At the PBEsol ΔSCF on r²SCAN+rVV10 geometries level, a surface Zn atom (bonded to O and 2 F, and to Cl of the adsorbate; 1.3 Å below the adsorbate-free surface's top heavy atom) beside reacted SiCl4 (split into Cl3Si (on O) and Cl (on Zn)) on fluorinated wurtzite ZnO(10-10), with 11.9 F per nm² (coverage 0.75 per nm²) (remark: its lab check passed, but had no case like this; the surface is metastable, as it has a lower form; other products may be lower) shows a Zn 2p3/2 CLS relative to the substrate component of 0.67 eV.
According to HSE06 ΔSCF on r²SCAN+rVV10 geometries, a Zn atom (in CH2Zn; bonded to C, and to O of the surface) of the adsorbed product of the step O-ZnMe* + H → O-Zn(CH2)* + H2 (earlier: ZnMe2 binds at O-H and loses Me as CH4) on OH-terminated α-cristobalite SiO$_{2}$(101) bearing 4.9 single Si–OH groups per square nanometer (coverage 0.61 × 10¹⁴ cm⁻²) (remark: not checked against measurements; the product may have lower forms) has a core-level Zn 2p3/2 binding-energy shift (relative to Zn bonded to 2 C in gaseous ZnMe2) of -0.13 eV.
At the PBEsol ΔSCF on r²SCAN+rVV10 geometries level, a Zn atom (bonded to 4 W of the surface) of the adsorbed product of the step ZnEt* → Zn* + Et* (earlier: ZnEt2 dissociates at its bond to Et) on adsorbate-free W (110) facet (coverage 0.88 × 10¹⁴ cm⁻²) (remark: not checked against measurements; the product may have lower forms) shows a work-function-corrected Zn 2p3/2 core-level shift relative to Zn bonded to 2 C in gaseous ZnEt2 (adsorbate-free surface Φ added) of -2.33 eV.
At the r²SCAN ΔSCF on r²SCAN+rVV10 geometries level, a Zn atom (in C2H5Zn; bonded to C, and to O of the surface) of the adsorbed product of the step O-H* + ZnEt2 → O-ZnEt* + C2H6 on Si0.5Ge0.5(100), with OH on each dimer's Si and H on its Ge, on alternate sides of the row (coverage 0.82 per nm²) (remark: not checked against measurements; one random arrangement of the alloy; the product may have lower forms) shows a Zn 2p3/2 core-level binding-energy shift relative to Zn with 2 C neighbours in gaseous DEZ of -0.88 eV, an initial-state part of the Zn 2p3/2 shift (relative to Zn bonded to 2 C in gaseous ZnEt2) of 0.55 eV and a final-state (screening) part of the Zn 2p3/2 shift (relative to Zn bonded to 2 C in gaseous ZnEt2) of -1.43 eV.
At the PBEsol ΔSCF on r²SCAN+rVV10 geometries level, a Zn atom (bonded to 2 C, and to O and Al of the surface) of intact adsorbed ZnEt2 on clean surface of Al$_{2}$O$_{3}$ in the amorphous phase (coverage 0.90 × 10¹⁴ cm⁻²) (remark: not checked against measurements; one small patch, and a learned potential made the glass; at best metastable, as a reacted form is lower; a bond of the surface opens) shows a Zn 2p3/2 core-level binding-energy shift relative to Zn with 2 C neighbours in gaseous DEZ of -0.99 eV.